With harmonic transition-state theory on optB88-vdW//rev-vdW-DF2, we obtain for the HCl* → Cl* + H* step on Si-terminated NiSi<sub>2</sub>(111) carrying a preadsorbed chlorine density of 9.5 per nm² (1.15 nm² cell) (remark: the same calculation in rev-vdW-DF2 missed its lab check on clean surfaces' barriers; the surface itself rearranges; the layer rearranges into a higher form than its reference, and a lower one may exist) a log10 of the forward rate constant in s⁻¹ (200 °C) of -1.5, a log10 of the forward rate constant in s⁻¹ (300 °C) of 0.8, a log10 of the forward rate constant in s⁻¹ (400 °C) of 2.4, a log10 of the backward rate constant in s⁻¹ (300 °C, per site at unit coverages) of 1.7 and a log10 of the reaction probability per collision from the gas (300 °C, if the layer doesn't block it) of -11.3.
Calculations on a C atom (bonded to 3 H and C; C-C 1.49 Å) of intact adsorbed acetylacetone (enol) on bare β-Ga2O3(010) (coverage 0.73 per nm²) with PBEsol ΔSCF on r2SCAN+rVV10 geometries (remark: its lab check passed, but had no case like this; the surface is metastable, as it has a lower form; at best metastable, as a reacted form is lower; a bond of the surface opens) yield a core-level C 1s binding energy (from the vacuum level of the adsorbate-free surface, calibrated to one measured line) of 290.76 eV.
With HSE06 ΔSCF on r2SCAN geometries, we obtain for N on P's site next to S on P's site in zinc-blende InP (F-43m) (charge +1, atom: N with 4 In at 2.22 to 2.27 Å, part of the defect) (remark: such values missed their lab check; one k-point can split like atoms by about 0.3 eV) a core-level N 1s binding-energy shift (relative to N on P's site at charge 0) of 0.29 eV.
Calculations on the reactant complex of the gas-phase ligand exchange Rh(Me-amd)(CO)2 + Al(CH3)3 → Rh(CH3)(CO)2 + Al(Me-amd)(CH3)2 (singlet; Me-amd: N,N'-dimethylacetamidinate) with PW6B95-D3(BJ)//ωB97X-D3(BJ) (remark: not checked against measurements) yield an enthalpy at 298 K relative to the separated reactants of -98.0 kJ/mol.
With PBE0-D3(BJ) on r2SCAN+rVV10 geometries, we obtain for the reaction Si-O + HF → Si-F + H-O of one molecule with one Si-O bond in amorphous Na2Si2O5 (mean over 3 typical bonds) (remark: barely checked against measurements; a learned potential made the glass; probably about 0.2 eV too low, to judge by coupled cluster on molecules; the search is unsure in glasses with a metal; at some sites a higher saddle may lie on the way) a transition-state energy (relative to the free gas and the empty glass) of 0.87 eV.
With PBEsol, we obtain for wurtzite-type ZnO with lithium substituted on 25% and indium on 25% of the cation sites (stress-free, one quasi-random Zn24Li12In12O48 cell, uniform polarization reversal through the layered hexagonal structure) (remark: not checked against measurements) a switching barrier of 46.3 meV per formula unit, an energy of the reversed state relative to the start, with the dopants left in place of 3.8 meV per formula unit and a spontaneous polarization (half the charge switched along c) of 71.2 μC/cm².
With rev-vdW-DF2, we obtain for Zr(NEtMe)4 adsorbed on W(110), with half a layer of O in threefold hollows (2×1) (coverage 0.59 per nm², intact) (remark: not checked against measurements; at best metastable, as a reacted form is lower in r2SCAN+rVV10) an adsorption energy (negative if bound) of -2.19 eV.
With DD-r2SCAN, we obtain for an oxygen divacancy (V<sub>O</sub>–V<sub>O</sub>) in ordered Hf<sub>0.5</sub>Zr<sub>0.5</sub>O<sub>2</sub> (Pc, #7) (on the O site with 2 Hf + 1 Zr neighbours at a mean 2.11 Å and the O site with 2 Hf + 2 Zr neighbours at a mean 2.19 Å, net spin 0 μB at charge -2 and 1 μB at charge -3) (remark: one charge is never the lowest (negative U); the carrier changes its orbital on the way; such barriers missed their lab check, and real ones can be far lower) a Marcus capture barrier (electron capture at charge -2) of 0.01 eV.